Simulation summary

Formula	Case	Functional	Remark	Result
hexafluorobutadiene adsorbed on α-cristobalite SiO2(101) with 4.9 F per nm²	adsorbed as the whole molecule, 0.61 per square nanometre	RPBE-D3//r2SCAN+rVV10	not checked against measurements	adsorption energy, defined as E(adsorbate/surface) − E(surface) − E(free adsorbate) -0.29 eV
EtSH adsorbed on AlN(10-10), with one OH on each top Al and one H on each top N	coverage 1.08 per nm², intact	RPBE-D3//r2SCAN+rVV10	not checked against measurements; the surface is metastable, as it has a lower form	adsorption energy, defined as E(adsorbate/surface) − E(surface) − E(free adsorbate) -0.43 eV
MoF6 adsorbed on hydroxylated β-Ga2O3(010), with 5.8 terminal OH and 5.8 bridging OH per nm²	coverage 0.73 per nm², intact	ωB97M-V//r2SCAN+rVV10	not checked against measurements; at best metastable, as a reacted form is lower in r2SCAN+rVV10; a bond of the surface opens	adsorption energy, defined as E(adsorbate/surface) − E(surface) − E(free adsorbate) -1.48 eV
Co(Me-amd)2 adsorbed on Co/Si-terminated CoSi(100) precovered with 14.1 Si per nm²	1.56 nm² cell, Me-amd: N,N'-dimethylacetamidinate	RPBE//rev-vdW-DF2	the same calculation in rev-vdW-DF2 missed its lab check on clean surfaces; the surface itself rearranges	energy of adsorption (negative = exothermic) -2.18 eV
acetylacetonate species AlH2(acac) adsorbed on the (111) face of platinum	acac: acetylacetonate	rev-vdW-DF2	this method missed its lab check	energy of adsorption (negative = exothermic) -0.31 eV; formation energy relative to Al(s), CH4(g), H2O(g) and H2(g) 3.93 eV
NH3 adsorbed on the Al-terminated Ni2Al3(10-11) surface	-	optB88-vdW//rev-vdW-DF2	the same calculation in rev-vdW-DF2 missed its lab check	energy of adsorption (negative = exothermic) -1.12 eV
CH3CCH* on Si/Ti-terminated Ti5Si3(0001)	-	rev-vdW-DF2	this method missed its lab check; the program warned about an electronic state	energy of adsorption (negative = exothermic) -4.32 eV; formation energy relative to CH4(g) and H2(g) 0.51 eV
EtOH adsorbed on hydroxylated tetragonal SrTiO3(001), SrO-ended, with 3.3 OH that bridge two Sr and 3.3 lattice OH per nm²	adsorbed as the whole molecule, 0.83 per square nanometre	ωB97M-V//r2SCAN+rVV10	not checked against measurements; the real surface's reconstruction is left out; the surface is metastable, as it has a lower form; at best metastable, as a reacted form is lower in r2SCAN+rVV10	adsorption energy, defined as E(adsorbate/surface) − E(surface) − E(free adsorbate) -1.12 eV
MoO2Br2 adsorbed on Si-terminated Mo3Si(110) precovered with 3.7 N(CH3)2 per nm²	1.35 nm² cell	rev-vdW-DF2	this method missed its lab check on clean surfaces; the layer rearranges into a higher form than its reference, and a lower one may exist; the search may have missed a lower arrangement of the layer	energy of adsorption (negative = exothermic) -2.63 eV
N2O/aminated m-HfO2(001) (3.8 μ-NH2 and 3.8 μ-OH per nm²)	adsorbed as the whole molecule, 0.95 per square nanometre	RPBE-D3//r2SCAN+rVV10	not checked against measurements; the surface is metastable, as it has a lower form	adsorption energy, defined as E(adsorbate/surface) − E(surface) − E(free adsorbate) -0.22 eV
H2 adsorbed on Si-terminated IrSi(011) (axes b < a < c) precovered with 12.7 F per nm²	1.57 nm² cell	optB88-vdW//rev-vdW-DF2	the same calculation in rev-vdW-DF2 missed its lab check on clean surfaces; the surface itself rearranges; the layer rearranges into a lower form than its reference; an adsorbed state may be short-lived; the layer has a lower arrangement that the search missed; the search may have missed a lower arrangement of the layer; may include a further rebuilding of the surface; the layer is metastable	energy of adsorption (negative = exothermic) -0.07 eV; shift in adsorption energy vs. the clean surface (positive if weaker) 0.00 eV
Al(C2H5)3 on Al/Sc-terminated Al3Sc(111) with 5.2 preadsorbed I atoms/nm²	1.16 nm² surface supercell	r2SCAN+rVV10//rev-vdW-DF2	the same calculation in rev-vdW-DF2 missed its lab check on clean surfaces	energy of adsorption (negative = exothermic) -0.75 eV
RuCp2 adsorbed on Ru(10-15) precovered with 8.9 NH per nm²	1.69 nm² surface supercell	RPBE//rev-vdW-DF2	the same calculation in rev-vdW-DF2 missed its lab check on clean surfaces	energy of adsorption (negative = exothermic) 0.38 eV
Ir(acac)3 adsorbed on Ir(111) precovered with 23.0 B per nm²	1.61 nm² cell, acac: acetylacetonate	optB88-vdW//rev-vdW-DF2	the same calculation in rev-vdW-DF2 missed its lab check on clean surfaces; the layer has a lower arrangement that the search missed; the search may have missed a lower arrangement of the layer	energy of adsorption (negative = exothermic) -2.14 eV
Ni(dmap)2 adsorbed on Ni/Si-terminated NiSi(111) precovered with 2.6 H per nm²	1.54 nm² cell, dmap: 1-dimethylamino-2-propoxide	rev-vdW-DF2	this method missed its lab check on clean surfaces	energy of adsorption (negative = exothermic) -3.99 eV
SiH4 adsorbed on a Rh(111) slab already carrying 2.5 Me-amd per nm²	1.57 nm² cell, Me-amd: N,N'-dimethylacetamidinate	r2SCAN+rVV10//rev-vdW-DF2	the same calculation in rev-vdW-DF2 missed its lab check on clean surfaces; it may split as it lands; the slab's lower magnetic state isn't used	energy of adsorption (negative = exothermic) -0.17 eV
InMe3 adsorbed on GaN(0001), with H on three in four of the top Ga atoms	coverage 0.95 per nm², intact	rev-vdW-DF2//r2SCAN+rVV10	not checked against measurements; the slab has an unscreened polarization field; at best metastable, as a reacted form is lower in r2SCAN+rVV10; a bond of the surface opens	adsorption energy, defined as E(adsorbate/surface) − E(surface) − E(free adsorbate) -1.02 eV
CH3-precovered (7.9 nm⁻²), Si-terminated TaSi2(10-12) with adsorbed SiH3Cl	1.53 nm² surface supercell	optB88-vdW//rev-vdW-DF2	the same calculation in rev-vdW-DF2 missed its lab check on clean surfaces; the surface itself rearranges; an adsorbed state may be short-lived; it may split as it lands; the layer has a lower arrangement that the search missed	energy of adsorption (negative = exothermic) -0.24 eV; shift in adsorption energy vs. the clean surface (positive if weaker) 0.57 eV
SiCl4 adsorbed on Si-terminated MnP-type RhSi(011) (axes b < a < c) precovered with 10.1 F per nm²	1.58 nm² cell	rev-vdW-DF2	this method missed its lab check on clean surfaces; the surface itself rearranges; the layer rearranges into a lower form than its reference; the layer has a lower arrangement that the search missed; may include a further rebuilding of the surface	energy of adsorption (negative = exothermic) -0.47 eV; shift in adsorption energy vs. the clean surface (positive if weaker) -0.04 eV
ZrCl4 adsorbed on β-Si3N4(10-10) with 4.5 NH2 and 4.5 NH per nm²	coverage 0.76 per nm², intact	rev-vdW-DF2//r2SCAN+rVV10	not checked against measurements	adsorption energy, defined as E(adsorbate/surface) − E(surface) − E(free adsorbate) -1.88 eV
RuO4 adsorbed on fluorinated bixbyite Y2O3(111), with 3.1 bridging F per nm²	coverage 0.52 per nm², intact	HSE06-D3//r2SCAN+rVV10	not checked against measurements	adsorption energy, defined as E(adsorbate/surface) − E(surface) − E(free adsorbate) -1.08 eV
CH4 on bare (unpassivated) zincblende ZnS(110)	adsorbed as the whole molecule, 0.82 per square nanometre	ωB97M-V//r2SCAN+rVV10	the same calculation in r2SCAN+rVV10 missed its lab check	adsorption energy, defined as E(adsorbate/surface) − E(surface) − E(free adsorbate) -0.24 eV
atomic I adsorbed on Si-terminated PtSi(011) (axes b < a < c) precovered with 5.1 F per nm²	1.58 nm² cell	r2SCAN+rVV10//rev-vdW-DF2	the same calculation in rev-vdW-DF2 missed its lab check on clean surfaces	energy of adsorption (negative = exothermic) -1.78 eV; shift in adsorption energy vs. the clean surface (positive if weaker) 1.10 eV
SiHMe3 adsorbed on bare In0.5Ga0.5As(110)	coverage 0.69 per nm², intact	rev-vdW-DF2//r2SCAN+rVV10	the same calculation in r2SCAN+rVV10 missed its lab check; the alloy is an ordered stand-in	adsorption energy, defined as E(adsorbate/surface) − E(surface) − E(free adsorbate) -0.56 eV